DFT results

Compound	Space group	Functional	Result
KAlTe2	I4/mcm	DFT-PBEsol	highest Γ-point phonon frequency of the simulation cell 335.8 cm⁻¹
CuPt-ordered GaInSb2	-	PET-OMat-S (machine-learned potential)	average volume per atom 33.3 Å³ per atom